Calculated properties

Boltzmann equation in r2SCAN+U, with O's mass set to 40 gives delafossite CuRhO2 (R-3m) (temperature: 300, mass of: O, mass: 40.0) an average lattice thermal conductivity at 300 K (BTE, r2SCAN+U) with the atomic mass of one element changed of 50.05 W m⁻¹ K⁻¹, a phonon thermal conductivity κph in the best heat-conducting direction at 300 K with the mass of one atomic species altered (Boltzmann transport, r2SCAN with a Hubbard U correction) of 52.17 W m⁻¹ K⁻¹, a lattice thermal conductivity along the least conductive direction at 300 K (BTE, r2SCAN+U, atomic mass of one element modified) of 45.81 W m⁻¹ K⁻¹, a lattice thermal conductivity anisotropy ratio κ_max/κ_min at 300 K (BTE, r2SCAN+U, one element's mass changed) of 1.14, a r2SCAN+U BTE mean phonon thermal conductivity κph at 300 K with no isotope disorder and the mass of one element substituted of 50.76 W m⁻¹ K⁻¹ and a r2SCAN+U BTE mode-averaged phonon linewidth normalized by frequency at 300 K with mass substitution on one element of 0.77 %.
Boltzmann equation in r2SCAN+U, with Mg's mass set to 58.7 predicts that MgNiO2 (I4_1/amd) (temperature: 300, mass of: Mg, mass: 58.7) (remark: without scattering by spins) has an average lattice thermal conductivity at 300 K (BTE, r2SCAN+U) with the atomic mass of one element changed of 38.33 W m⁻¹ K⁻¹, a phonon thermal conductivity κph in the best heat-conducting direction at 300 K with the mass of one atomic species altered (Boltzmann transport, r2SCAN with a Hubbard U correction) of 38.71 W m⁻¹ K⁻¹, a lattice thermal conductivity along the least conductive direction at 300 K (BTE, r2SCAN+U, atomic mass of one element modified) of 37.57 W m⁻¹ K⁻¹, a lattice thermal conductivity anisotropy ratio κ_max/κ_min at 300 K (BTE, r2SCAN+U, one element's mass changed) of 1.03, a r2SCAN+U BTE mean phonon thermal conductivity κph at 300 K with no isotope disorder and the mass of one element substituted of 39.54 W m⁻¹ K⁻¹ and a r²SCAN+U phonon BTE thermal conductivity in the a direction at 300 K with a modified mass for one atomic species of 38.71 W m⁻¹ K⁻¹.